Crystal & Case & Method & Remark & Indium 3d core-level binding energy minus its mean value in the film without defects [eV] \\
\hline
amorphous In-Zn mixed oxide with a molar In-to-Zn ratio of 2:1 & In atom (neighbours O at 2.11, 2.11, 2.18, 2.19 and 2.32 Å; H at 1.97 Å; nearest metal In at 3.22 Å; 1.97 Å from the defect) at an O vacancy holding one H (charge -1; as H on metal; the missing O was bonded to 3 In; nearest metals In at 1.7 Å, In at 2.3 Å, In at 2.5 Å, In at 3.0 Å and In at 3.0 Å) & LAK ΔSCF on r2SCAN geometries & not checked against measurements; a learned potential made the glass; the structure isn't a minimum in HSE06; it may ionize in a larger cell; metals trap two of the electrons, and in HSE06 such forms are almost never as stable as charge +1; without the cell's charged background, about 0.2 eV higher per unit of positive charge & 0.06 \\